Calculated properties

We ran optB86b-vdW+SOC on Yb substituting for Ba in BaCrS3 (P63/mmc) (16.7% Yb) (remark: 4f moments left out) and found that its density of states within about 0.4 eV of the Fermi level is 0.553 states/eV per atom, its net spin moment of the cell is 11.55 μB, its largest spin moment on one atom is 1.890 μB and its largest orbital moment on one atom, in size is 0.026 μB. When an atomically thin sheet of Zr2Sn2S7Se (Pm) (1L) is calculated with LDA, the electron affinity is 6.40 eV.